First-principles data

With LDA, we obtain for Gd-doped layered hexagonal AlN (16.7% of cation sites, layers held flat) (clamped to the wurtzite phase's (0001) plane at +2% biaxial strain, one quasi-random Al40Gd8N48 cell) (remark: not checked against measurements) a unit-cell dimension a of 3.272 Å and a lattice parameter c of 4.534 Å.
With r²SCAN + Boltzmann transport, we obtain for NbRh₃ [P6₃/mmc] (remark: this method missed its lab check) a phonon-limited electrical resistivity along a at 295 K of 11.0 micro-ohm cm, a c-axis phonon-limited resistivity at 295 K of 10.1 micro-ohm cm and an average electrical resistivity over crystal directions at 295 K, phonon scattering only of 10.7 micro-ohm cm.
With optB88-vdW//rev-vdW-DF2, we obtain for the reaction Cu(dmap)2* → Cu(CH3N(CH3)CH2CH(CH2)O)(dmap)* + H* on Al-terminated θ-CuAl2(001) precovered with 1.6 dmap per nm² (1.83 nm² cell, dmap: 1-dimethylamino-2-propoxide) (remark: the same calculation in rev-vdW-DF2 missed its lab check on clean surfaces' barriers; the surface itself rearranges; the layer rearranges into a higher form than its reference, and a lower one may exist; a lower path, on which other bonds change too, may exist) a TS energy vs. gas-phase reactant of -1.44 eV.
Calculations on the reaction BH2F* → BHF* + H* on Rh(211) with r²SCAN+rVV10//rev-vdW-DF2 (remark: the same calculation in rev-vdW-DF2 missed its lab check; the slab's lower magnetic state isn't used; further bonds break past the saddle; the top lies below the separated reactants or products) yield a reaction barrier measured from the adsorbed reactant of 0.01 eV and a TS energy vs. gas-phase reactant of -2.42 eV.
With r2SCAN, we obtain for SiGe (F-43m) with In on 3.7% of the Ge sites (8.7×10²⁰ cm⁻³) (ordered alloy, periodic array of neutral dopants, at the undoped r2SCAN lattice, no spin-orbit coupling) (remark: the same calculation in HSE06 missed its lab check) a hole Drude effective mass of 0.330 m0 and a bare free-carrier plasmon energy of 1.90 eV.
With HSE06 on r²SCAN geometries, we obtain for an O atom (bonded to 2 Ga and 1 Zn; 3.82 Å from the defect) at an O vacancy (charge +2; the missing O was bonded to 1 In, 1 Ga and 2 Zn; nearest metals Zn at 2.2 Å, Zn at 2.4 Å, In at 2.4 Å, Ga at 3.0 Å and In at 3.6 Å) in amorphous InGaZnO₄ (remark: such values missed their lab check; a learned potential made the glass; includes a lasting rearrangement of the glass) a ¹⁷O NMR quadrupolar coupling parameter C_Q of 4.09 MHz.
Calculations on Tl on Al's site at the intrinsic stacking fault on (111) in aluminium arsenide [F-43m] (charge 0) with HSE06 on r²SCAN geometries (remark: not checked against measurements) yield a segregation energy at the site closest to the fault plane (negative = bound) of -0.009 eV and a segregation energy at the lowest-energy site near the fault (negative = bound) of -0.019 eV.
Calculations on MoO₂Cl₂ adsorbed on hydroxylated β-Ga₂O₃(010) with 5.8 terminal OH and 5.8 bridging OH per nm² (coverage 0.73 per nm², intact) with RPBE-D3//r²SCAN+rVV10 (remark: not checked against measurements) yield an adsorption energy (negative if bound) of -1.26 eV.
Calculations on gaseous RhF(NH2)⁺ (triplet, cation of: amidofluororhodium) with PBE0-D3(BJ)//ωB97X-D3(BJ) (remark: a ground state's spin is unsure) yield a ΔEel(triplet → quintet) of 0.24 eV.
With B2GP-PLYP-D3(BJ)//ωB97X-D3(BJ), we obtain for the gas-phase dissociative electron attachment e⁻ + HfPh(OMe)3 → Hf(OMe)3 + Ph⁻ (remark: not checked against measurements) a 0 K thermochemical limit for the reaction of 2.90 eV.
Calculations on manganese diffusing by the vacancy mechanism in dimolybdenum nitride [I4₁/amd] (on Mo's site, paired with a vacancy of Mo) with r2SCAN (remark: not checked against measurements; the host's order may not be its lowest; the perfect host can distort, which makes this less sure; a lower path may be missing; activation energies built on it missed their lab check) yield a migration energy along [100] of 2.65 eV, an upper bound on the 3D migration barrier of 2.66 eV and a highest transition-state energy among the impurity hops, referenced to the ground-state impurity–vacancy complex of 0.57 eV.
With PBE0-D3(BJ)//ωB97X-D3(BJ), we obtain for the gas-phase dissociative ionization e⁻ + AlCl2(OiPr) → AlCl(OiPr)⁺ (rearranged) + Cl + 2 e⁻ (remark: not checked against measurements) a 0 K thermochemical limit for the reaction of 11.99 eV.
With rev-vdW-DF2, we obtain for an ordered monolayer of the phosphonic acid C4H11O3P (R-PO(OH)2 → RPO3H* + H*, R = butyl, H* on a surface anion) on TiO₂(101) (anatase, clean surface) (remark: not checked against measurements; a small difference, which magnifies errors; at one density or more, protons moved, so the layer isn't quite the equation's product) a differential reaction energy per molecule from 3.45 to 5.17 molecules/nm² (negative = favorable) of -1.6 eV.
Calculations on interstitial Y in amorphous Si₃N₄ (charge +1, mean over cells' lowest sites) with r2SCAN (remark: a learned potential made the glass; the guest binds to a flaw of the glass in some cells) yield a Bader charge on the Y atom of 2.05 e and a total magnetic moment of 0 Bohr magnetons.
Calculations on a Zn atom (bonded to 4 O; 2.96 Å from the defect) at an O vacancy holding one H (charge -1; as H on metal; the missing O was bonded to 1 Ga and 3 Zn; nearest metals Zn at 1.5 Å, Zn at 1.6 Å, Zn at 1.8 Å, Zn at 2.0 Å and Zn at 3.3 Å) in Ga-Zn-O in the amorphous phase (Ga:Zn at. ratio 1:2) with r2SCAN (remark: not checked against measurements; a learned potential made the glass; metals trap two of the electrons, and in HSE06 such forms are almost never as stable as charge +1; without the cell's charged background, about 0.2 eV higher per unit of positive charge; with the core hole its sign may differ) yield a ΔEB(Zn 1s, initial state) with respect to the pristine-film Zn average of -0.18 eV and a change in the atom's initial-state Zn 1s binding energy on introducing the defect of -0.14 eV.
Calculations on atomic F adsorbed on W(110), with half a layer of O in threefold hollows (2×1) (coverage 0.88 per nm²) with r²SCAN+rVV10 yield a q_ads (Bader, net) of -0.70 e, a ΔΦ of 0.17 eV and an adsorbate magnetic moment, Hirshfeld spin analysis, magnitude of 0.00 Bohr magnetons.
With ωB97M-V/SMD//B3LYP-D4, we obtain for aqueous GeH2(SiH3)-H (before any attack on the bond shown by the dash) a bond order (Wiberg) of the Ge–H linkage to the departing fragment of 0.97, an IAO net charge q(Ge) of the central atom of 0.23 e, a leaving-hydrogen IAO charge of -0.09 e, a HOMO energy level (E_HOMO) of -10.049 eV and a LUMO level (possibly a diffuse orbital) of 1.314 eV.
Calculations on Zn(H₂PO₄)(H₂O)₅+ + H₂PO₄- = Zn(H₂PO₄)₂(H₂O)₃ + 2 H₂O (in aqueous solution) (ligand, in any protonation state: phosphate) with ωB97M-V/C-PCM//B3LYP-D4 with no outer waters (remark: the same calculation in ωB97M-V/SMD missed its lab check) yield a log10 K_assoc at T = 25 °C of 7.8.
With LC-ωPBE-D3(BJ)/SMD//B3LYP-D4, we obtain for the aqueous oxidation of the Si-H bond of Si-H on the dimer of a nine-atom cage cut from Si(100) and capped with H (a cluster model of silicon) by peracetic acid (3 further explicit waters, etchant at 1 mol/L, one-step oxidation) (remark: this method missed its lab check; B3LYP-D4 and ωB97M-V disagree, so the saddle may be misplaced) a ΔG‡ at 25 °C (maximum rise in G from the reactants or any prior minimum) of 159.6 kJ/mol and a common logarithm of the transition-state theory (TST) rate per bond per second in 1 molar etchant at 25 °C of -15.2.
With B2GP-PLYP-D3(BJ)//ωB97X-D3(BJ), we obtain for the gas-phase dissociative electron attachment e⁻ + InMe(nBu) → In(nBu)⁻ + CH3 (remark: not checked against measurements) a 0 K thermochemical limit for the reaction of 0.86 eV.
With r²SCAN+rVV10, we obtain for the reaction Si-O + HBr → Si-Br + H-O of one molecule with one Si-O bond in organosilicate glass (SiCOH) with CH2 as a quarter of its bridges (modelled as Si32C16O48H32) (at one 1.63 Å bond picked for a low transition state, with the attacked Si bonded to 3 O and 1 C, and the leaving O to 2 Si at an angle of 130° to the bond) (remark: this method missed its lab check on reaction energies; the glass is a bond-switching model; the attacked bond doesn't fully break) a ΔG of reaction at 25 °C, 1 bar per gas of 1.14 eV, a ΔG of reaction at 400 °C, 1 bar per gas of 1.72 eV and a ΔG of reaction at 900 °C, 1 bar per gas of 2.47 eV.
Calculations on an In atom (bonded to 4 O; to 5 O without the defect; 2.58 Å from the defect) at an O vacancy holding one H (charge +1; as H on metal; the missing O was bonded to 3 In and 1 Ga; nearest metals Ga at 1.7 Å, In at 2.3 Å, In at 2.6 Å, In at 2.7 Å and In at 3.3 Å) in amorphous In-Ga-Zn oxide (In:Ga:Zn = 3:1:1) with LAK on r²SCAN geometries (remark: such values missed their lab check, which had only other elements; a learned potential made the glass) yield a nuclear quadrupole interaction constant C_Q(¹¹⁵In) of 251 MHz.
Calculations on the reaction C3H4F3S* + H* → CF3C2H4SH at a full inhibitor layer of CF3C2H4SH (bound by CF3C2H4SH + OH* → C3H4SF3* + H2O; 2.7 per nm²) on amorphous Al2O3 with 7.2 OH per nm² (1.11 nm² cell) with r²SCAN+rVV10 (remark: one patch of a glass that a learned potential made; the slab has a lower form) yield a Bader atomic charge of the O atom taking part in the reaction, at the transition state of -1.60 e, a Bader atomic charge of the Al atom taking part in the reaction, at the transition state of 2.56 e, a Bader atomic charge of the H atom taking part in the reaction, at the transition state of 0.38 e and a Bader atomic charge of the S atom taking part in the reaction, at the transition state of -0.53 e.
With ωB97M(2)//PBE0-D3(BJ), we obtain for the gas-phase reaction FeCpH(CO)2 → FeH(CO)2 + Cp (remark: not checked against measurements; far from the other functionals; a ground state's spin is unsure) a BDE at 298 K of 638.8 kJ/mol.
With PBEsol, we obtain for cation-codoped polar orthorhombic Hf₀.₅Zr₀.₅O₂ containing La (12.5% of cation sites) and Ta (12.5% of cation sites) (stress-free, one quasi-random Hf12Zr12La4Ta4O64 cell, uniform polarization reversal with the polar and spacer layers swapping roles) (remark: not checked against measurements; the polar phase is strongly distorted) an end-point energy difference of the switching path (final minus initial) at fixed dopant arrangement of -14.4 meV per formula unit and a spontaneous polarization Ps (half the switched charge along c) of 40.3 μC/cm².
With r²SCAN+rVV10, we obtain for a phosphorus interstitial defect (Pᵢ) in GeAsSe [Pnna] a Q_Bader(P), q = +1 of -0.25 e, a Q_Bader(P), q = 0 of -0.22 e and a Q_Bader(P), q = -1 of -0.22 e.
With DD-PBE0 on HSE06 geometries, we obtain for the vacancy-fluorine pair (V(Si)–Fᵢ) in diamond cubic elemental silicon (charge 0, spin 1/2, about Cs symmetry, nucleus: Si with 3 Si at 2.32 to 2.33 Å, with the most spin) (remark: the isotropic part lacks core polarization) an isotropic ²⁹Si hyperfine parameter A_iso of -241 MHz and a ²⁹Si anisotropic hyperfine parameter b (with A∥ = a + 2b) of -57.4 MHz.
With DD-r²SCAN, we obtain for a boron interstitial defect (Bᵢ) in baddeleyite-type hafnium(IV) oxide (net spin 1 μB at charge +2 and 0 μB at charge +1, in a metastable form at charge +2) (remark: one charge is never the lowest (negative U); such values missed their lab check) a ΔE_rel at q = +2, initial geometry q = +1 of 1.47 eV, a mean number of phonons emitted (Huang–Rhys factor) on relaxing in charge state +2 from the charge +1 geometry of 36, an effective phonon energy ħΩ in charge state +2, along the +2/+1 configuration coordinate of 36 meV, a ΔE_rel at q = +1, initial geometry q = +2 of 1.46 eV, a mean number of phonons emitted (Huang–Rhys factor) on relaxing in charge state +1 from the charge +2 geometry of 35 and an effective phonon energy ħΩ in charge state +1, along the +2/+1 configuration coordinate of 38 meV.
Calculations on N-covered CoSi(100) surface with Co/Si termination (atomic N adlayer) (1.17 nm² cell) with rev-vdW-DF2 (remark: the surface itself rearranges; at best metastable in rev-vdW-DF2; lies above a mixture of thinner and denser layers in rev-vdW-DF2; may be far too high, as forms that rebuild the surface were set aside) yield a work function Φ at 10.2 nm⁻² of 5.02 eV, an average net Bader charge on each adsorbate at 10.2 nm^-2 of -1.81 e, a work function Φ at 11.9 nm⁻² of 5.27 eV and an average net Bader charge on each adsorbate at 11.9 nm^-2 of -1.80 e.
With LAK on r²SCAN geometries, we obtain for an O vacancy (charge +1; the missing O was bonded to 2 Ga and 2 Zn; nearest metals Ga at 1.8 Å, Zn at 2.0 Å, Zn at 2.2 Å, Ga at 2.3 Å and Ga at 3.2 Å) in Ga-Zn-O in the amorphous phase (Ga:Zn at. ratio 5:1) (remark: not checked against measurements; a learned potential made the glass; this form is never the stable one in HSE06) an rms EPR linewidth ΔB_rms (whole pattern, In, Ga and H hyperfine structure) of 105.2 mT, a root-mean-square width of the entire electron spin resonance spectrum arising from indium, gallium and hydrogen hyperfine interactions (neglecting the nucleus that broadens it most) of 5.5 mT and a spin participation ratio (as a fraction of a cell of about 170 atoms) of 0.036.
Calculations on tetragonal (P42/nmc) HfO₂:Y,F with Y at a cation-site fraction of 6.25% and F at an anion-site fraction of 3.12% (stress-free, one quasi-random Hf30Y2O62F2 cell) with PBEsol (remark: not checked against measurements; the tetragonal cell is distorted, and is tetragonal only on average) yield a calculated energy band gap (counting any defect levels) of 4.44 eV.
Calculations on substitutional indium (In(C)) in diamond (carbon) (charge +1, 2 unpaired electrons, no free-carrier scattering, 1e20 defects/cm³) with HSE06 (partly with r²SCAN force constants) + T-matrix and Boltzmann transport (remark: the same calculation in r2SCAN missed its lab check on dopants that give free carriers; leaves out scattering by the defect's spin or reorientation; rough, as its spin state depends on the k-points) yield an average phonon-defect scattering rate at 4 THz of 19 ns⁻¹, an average phonon-defect scattering rate at 6 THz of 640 ns⁻¹, an average phonon-defect scattering rate at 8 THz of 98 ns⁻¹, an average phonon-defect scattering rate at 12 THz of 190 ns⁻¹, an average phonon-defect scattering rate at 16 THz of 190 ns⁻¹ and an average phonon-defect scattering rate at 24 THz of 150 ns⁻¹.